First-principles data

GdIn31O48 [P1] was studied in r2SCAN meta-GGA, where its enthalpy of formation equals -1.9 eV per atom.